When Al2SrTe2Se2 in Pnc2 is calculated with LC-ωPBE (remark: doubtful: it includes the strain energy of another functional's geometry), the energy of mixing from SrAl2Te4 and SrAl2Se4 in the P4/nbm structure is 21.57 meV/atom.